Computed values

| Crystal | Case | Functional | Remark | Base-10 logarithm of the equilibrium fractional coverage of the intact adsorbate at 250 °C, without reactions |
|---|---|---|---|---|
| methylated a-SiO2 (SiOCH model) with 2.8 Si-CH3 and 1.4 OH per nm² | MoOF4 adsorbed, surface cell area 1.45 nm², p = 10 Pa | transition-state theory on HSE06-D3(BJ)//r2SCAN+rVV10 | not checked against measurements; one patch of a glass that a learned potential made; the slab may have a lower form | -5.5 |